DFT results

Task: estimate the HSE06 result for a V<sub>Ge</sub>-V<sub>O</sub> pair in hexagonal GeO<sub>2</sub> (remark: the host may rearrange around v_Ge–v_O(-4); v_Ge–v_O(-4) may not be converged; v_Ge–v_O can rearrange into a lower defect).
Answer: transition level (4-/2-) above E<sub>v</sub> 5.42 eV and transition level (4-/2-) below E<sub>c</sub> 0.05 eV

Task: estimate the HSE06 result for a Ge<sub>Be</sub> center in BeGeP<sub>2</sub> in I-42d, no. 122 (remark: further charges may be stable).
Answer: double donor level (+/2+) above E<sub>v</sub> 1.43 eV, double donor level (+/2+) below E<sub>c</sub> 0.19 eV, donor level (0/+) above E<sub>v</sub> 1.57 eV and donor level (0/+) below E<sub>c</sub> 0.05 eV

Q: What does r2SCAN give for an isolated Co solute atom in BiLa<sub>2</sub>O<sub>2</sub> in I4/mmm, no. 139 (remark: it replaces Bi; with a chemical potential of -1.52 eV for the replaced atom)?
A: The solution enthalpy referenced to the pure solute element is 1.59 eV.

Task: estimate the r2SCAN result for a random alloy of AgAlSSe in I-42d.
Answer: mean nearest-neighbor Ag–S bond distance 2.57 angstrom, mean nearest-neighbor Ag–Se bond distance 2.67 angstrom, mean nearest-neighbor Al–S bond distance 2.27 angstrom and mean nearest-neighbor Al–Se bond distance 2.39 angstrom

Task: estimate the r2SCAN result for the Au_Sc + Sc_Au antisite pair in Au<sub>2</sub>Sc in I4/mmm, no. 139 (charge: 0).
Answer: antisite pair formation energy (nearby sites) 3.21 eV

Q: What does r2SCAN give for the random-alloy phase of WTaB in I4/mcm, no. 140 (remark: The cell didn't keep the structure that is given, since the atoms of one kind of site moved 0.20 Å together, so its values are those of a distorted form)?
A: The mixing enthalpy is -35.3 meV per atom, the regular-solution interaction parameter is -0.212 eV per shared site, the ρ<sub>calc</sub> is 16.15 g/cc and the (V − V<sub>Vegard</sub>)/V<sub>Vegard</sub> is -0.3 %.

Task: estimate the r2SCAN result for the NbCuO<sub>3</sub>F (100) surface in P-1, no. 2 (top layer F, then CuNbO<sub>2</sub>).
Answer: local moment on the copper atoms nearest the surface 0.67 μ_B

Task: estimate the HSE06 result for the TaY<sub>3</sub>O<sub>7</sub> (110) surface in Cmcm, no. 63 (top layer a half-occupied layer of O, then 2 O and Y, from the bulk band edges).
Answer: ionization energy 6.97 eV

Q: What does r2SCAN give for a dilute Ga solute in Ba2In in Pnma (remark: it replaces In)?
A: The heat of solution ΔH<sub>sol</sub> at the solubility limit is 0.16 eV and the volume change ΔV is -4.7 Å³ per solute atom.

Task: estimate the r2SCAN+rVV10 result for a random alloy of Si0.625Cr0.375Se2 in P21/c.
Answer: mixing enthalpy 10.4 meV per atom, regular-solution interaction parameter 0.133 eV per shared site, net spin moment m<sub>s</sub> 0.25 μB/atom, ρ<sub>calc</sub> 4.02 g/cc and (V − V<sub>Vegard</sub>)/V<sub>Vegard</sub> 0.2 %

Task: estimate the r2SCAN+rVV10 result for ScPSe<sub>3</sub>S in P-1, no. 2.
Answer: monolayer thickness excluding van der Waals radii 5.27 angstrom, center-to-center distance between adjacent layers in the bulk 6.85 angstrom and shortest interlayer contact distance d<sub>min</sub> 3.68 angstrom

Task: estimate the HSE06 result for the ordered In<sub>0.25</sub>Al<sub>0.75</sub>P (100) surface in P-43m, no. 215 (top layer In (out of InAl), then 2 P, from the bulk band edges).
Answer: ionization energy 5.15 eV

Task: estimate the r2SCAN+rVV10 with HSE06 band edges result for a Te<sub>Zn</sub> center in ordered ZnTe<sub>0.5</sub>Se<sub>0.5</sub> in I-42d, no. 122 (optimal growth conditions for forming the defect).
Answer: formation energy at the VBM for charge state +2 1.20 eV, formation energy at the VBM for charge state +1 1.41 eV, formation energy at the VBM for charge state 0 2.17 eV, formation energy at the VBM for charge state -1 3.69 eV and formation energy at the VBM for charge state -2 5.48 eV

Task: estimate the HSE06 result for interstitial H in M-YTaO4 in C2/c.
Answer: transition level (-/+) above E<sub>v</sub> 4.15 eV and transition level (-/+) below E<sub>c</sub> 1.56 eV

Q: What does r2SCAN give for MoCr2MnAl2 in P4mm?
A: The atomic volume is 14.0 A^3/atom.

Task: estimate the r2SCAN+U result for the CrAlY<sub>2</sub>O<sub>6</sub> (11-3) surface in P2<sub>1</sub>/c, no. 14 (top layer O, then 3 O).
Answer: specific surface energy 1.67 J m⁻²

Q: What does HSE06 give for the low-temperature 4H-MnSrO<sub>3</sub> (110) surface (top layer Sr, then O, from the bulk band edges)?
A: The electron affinity is 2.22 eV.

Task: estimate the r2SCAN result for the melilite-type BeCa<sub>2</sub>Si<sub>2</sub>O<sub>7</sub> (110) surface (top layer SiO, then 2 O, from the bulk band edges).
Answer: electron affinity 1.70 eV

Q: What does r2SCAN+rVV10 give for MnVTe4 in P2/m?
A: The formation energy from the elements is -0.44 eV per atom.

Q: What does r2SCAN give for the Mo<sub>2</sub>TaB<sub>2</sub> (100) surface in P4/mbm, no. 127 (top layer Mo, then B)?
A: The Δz of surface Mo (positive away from the slab center) is -0.24 angstrom.

Q: What does r2SCAN with HSE06 band edges give for an Al<sub>Si</sub> center in moskvinite-(Y) (YNa<sub>2</sub>KSi<sub>6</sub>O<sub>15</sub>) (Wyckoff 16j, (x, y, z) = (0.17, 0.15, 0.47), defect E<sub>f</sub> minimized over growth conditions)?
A: The formation energy at the VBM for charge state 0 is 2.36 eV and the formation energy at the VBM for charge state -1 is 3.91 eV.

Task: estimate the r2SCAN with HSE06 band edges result for N on O's site in Al4SnO7 in Pmn21 (site 4b at 0.22 0.36 0.17) (remark: further charges may be stable).
Answer: unpaired electron number in the q = 0 state 1 and unpaired electron number in the q = -1 state 0.00

Q: What does r2SCAN give for the low-temperature phase BiMn (11-22) surface in P6<sub>3</sub>/mmc, no. 194 (top layer a half-occupied layer of Mn, then Bi)?
A: The direction-averaged surface stress (tensile positive) is 0.0 N/m.

Task: estimate the r2SCAN result for the (010) surface of CuSO4 in Pnma (ending in half a plane of O over half a plane of SO2, half a plane of O and Cu).
Answer: position of filled surface states above the valence band edge 0.23 eV and direction-averaged surface stress (tensile positive) 0.2 N/m